* CuFe<sub>2</sub>Ni<sub>9</sub> in #123, neutral Cu-on-Fe antisite, 48-atom cell: r²SCAN density of states within about 0.4 eV of the Fermi energy 0.736 states/eV per atom, spin polarization P close to the Fermi level -61.59 %, net spin magnetisation per cell 44.25 Bohr magnetons, maximum spin magnetic moment on a single atom 3.091 Bohr magnetons
* CsF<sub>6</sub>GaSn in #1, neutral missing F atom (site 6 of 6), 27-atom cell: r²SCAN computed width of the largest electronic gap close to E<sub>F</sub> 2.143 eV, computed HOMO-LUMO energy gap ΔE<sub>HL</sub> 1.314 eV
* AlInS<sub>2</sub>(110) surface in #12, 10.1 Å film: r²SCAN ionization energy 4.95 eV
* TiSi in C2/c: SevenNet-0 (machine-learned potential) volume 14.8 Å³ per atom
* Au<sub>3</sub>Sc<sub>3</sub>SnZn<sub>2</sub> in #38: optB88-vdW (remark: doubtful: it includes the strain energy of another functional's geometry) energy of mixing ΔE<sub>mix</sub> (reference states: ScAuSn and ScAuZn, both in space group P-62m) -34.54 meV/atom
* tin dioxide (SnO<sub>2</sub>) in #227: SevenNet-l3i5 (machine-learned potential) ΔH<sub>f</sub> -1.45 eV/atom; vs measured: SnO2 (P42/mnm): formation enthalpy = -590 kJ/mol
* Ba<sub>2</sub>O<sub>6</sub>TiZr in #225, neutral Ti self-interstitial, 30-atom cell: SOGGA (remark: doubtful: the moment doesn't fit the electron count, so bands are partly filled on this k-mesh) net spin magnetisation per cell 0.552 Bohr magnetons, maximum spin magnetic moment on a single atom 0.254 Bohr magnetons
* Cr<sub>5</sub>MnSi<sub>2</sub> in #115, neutral Cr-on-Si antisite, 32-atom cell: HSE06 density of states within about 0.4 eV of the Fermi energy 0.541 states/eV per atom
* PdCu3 in I4/mmm, (100) surface, 3.7 Å film: HSE06 (remark: doubtful: it includes the strain energy of another functional's geometry) surface energy per unit area 1.48 J/m^2
* Al<sub>4</sub>Ba<sub>2</sub>CuGa<sub>3</sub> in #115: r²SCAN density of states within about 0.4 eV of the Fermi energy 0.337 states/eV per atom
* Ca2RhF8 in C2/m, (001) surface, 8.5 Å film: HSE12s magnetic moment 0.09 μB/atom
* Ag<sub>4</sub>Mg<sub>5</sub>Pd(110) surface in #123, 9.2 Å film: GGA-PBEsol surface energy per unit area 1.05 J/m^2